Calculations on a neutral Sn vacancy in ZrPdNiSn [F-43m] (32-atom cell) with GGA-PBEsol yield a density of states within about 0.4 eV of the Fermi level of 0.517 states/eV per atom. With WC, we obtain for C at the O position in NbO [Pm-3m] (1 out of 12) a density of states within about 0.4 eV of the Fermi level of 0.339 states/eV per atom.